Computed values

RhIr3Mn4Si4 (space group Pm) was studied in PET-OMat-S (machine-learned potential), where its bulk modulus equals 152 GPa.